HSE06 ΔSCF on r2SCAN geometries predicts that the complex formed by an O substitutional on F and a La substitutional on Ca in cubic CaF2 (charge 0, atom: Ca with 1 O at 2.31 Å and 7 F at 2.36 to 2.42 Å, 2.3 Å from the defect) (remark: such values missed their lab check, which had only other elements) has a Ca 2p core-level shift (CLS) referenced to the ideal bulk crystal of -0.60 eV.
r2SCAN ΔSCF predicts that the complex formed by the Cu interstitial and a Ca substitutional on Hf in monoclinic HfO2 (P21/c, No. 14) (charge -1, atom: Ca with 7 O at 2.27 to 2.37 Å and 1 Cu at 2.68 Å, part of the defect) (remark: such values missed their lab check, which had only other elements) has a Ca 2p core-level shift with respect to Ca_Hf in the -2 charge state of 0.22 eV, a Ca 2p initial-state CLS vs. Ca_Hf (q = -2) of 0.35 eV and a core-hole screening contribution to the Ca 2p binding-energy shift with respect to substitutional Ca_Hf with charge -2 of -0.13 eV.